Computed values

1. GaAl2N3 [P63mc], Sn substituting for Ga, 1 in 8: RPBE+D3 (remark: doubtful: it includes the strain energy of another functional's geometry) substitutional energy 3.22 eV
2. NbSiAs [P4/nmm], Pb substituting for As, 1 in 8: r2SCAN meta-GGA substitutional energy 1.92 eV
3. ordered Mg₀.₁₂₅Cd₀.₁₂₅Zn₀.₇₅O [Cm], P incorporated on the O sublattice (P(O)) (site 2 of 6), 1-in-16 replacement: SevenNet-0 (machine-learned potential) substitutional energy 3.87 eV
4. Na₂S [Pnma], Cd incorporated on the Na sublattice (Cd(Na)) (3-fold site), 1-in-16 replacement: DFT (PBEsol) substitutional energy 2.02 eV
5. LiCdC12 [P6/mmm], Pb substituting for Cd, 1 in 4: DFT (PBE) (remark: doubtful: it includes the strain energy of another functional's geometry) substitutional energy 1.86 eV
6. YLa₅O₉ [Cm], F incorporated on the O sublattice (F(O)) (site 1 of 9), 1-in-18 replacement: r2SCAN meta-GGA (remark: doubtful: it includes the strain energy of another functional's geometry) substitutional energy 0.61 eV
7. IrCdSr₃O₆ [R3̄c], Fe incorporated on the Ir sublattice (Fe(Ir)), 1-in-4 replacement: DFT-LDA substitutional energy -1.60 eV
8. Zr₃Si₅C₈ [P4̄], P incorporated on the Si sublattice (P(Si)) (site 4 of 4), 1-in-10 replacement: PET-OMat-S+D3(BJ) (machine-learned potential) substitutional energy 0.80 eV
9. LiHS [Ama2], Zn incorporated on the Li sublattice (Zn(Li)), 1-in-16 replacement: r2SCAN+rVV10 (remark: doubtful: it includes the strain energy of another functional's geometry) substitutional energy 3.63 eV
10. orthorhombic Sb₂Se₃, I incorporated on the Se sublattice (I(Se)) (3-fold site), 1-in-24 replacement: r2SCAN+D3(BJ) substitutional energy 0.38 eV
11. WTaS₂Se₂ [P6̄m2], Sc incorporated on the Ta sublattice (Sc(Ta)), 1-in-4 replacement: PBE+D3(BJ) substitutional energy -0.42 eV
12. TaHfC₂ [R3̄m], B incorporated on the C sublattice (B(C)), 1-in-14 replacement: r2SCAN+D3(BJ)-ATM substitutional energy 0.59 eV